CsRbIBr (space group Imm2)
functional: rVV10
remark: doubtful: it includes the strain energy of another functional's geometry
energy of mixing ΔE_mix (reference states: CsRbBr₂ and CsRbI₂, both in space group P6̄m2): 8.745 meV/atom